Calculated properties

Q: What does BEEF-vdW give for Pt2NiAgCo8 (#10) (-2% axial strain in the [010] direction)?
A: The average DOS within approximately ±0.4 eV of the Fermi level is 1.049 states/eV per atom, the near-E_F spin polarization is -69.17 % and the largest single-site spin moment (m_max) is 1.760 Bohr magnetons.

Q: What does evGW0@r²SCAN give for KInCl3 (#146)?
A: The theoretical E_gap is 4.92 eV.